Calculated properties

Crystal & Case & Functional & Defect formation energy [eV] \\
\hline
trigonal BaSi2 & C_i^0, supercell of 27 atoms, under silicon-rich conditions & PBEsol & 2.24 \\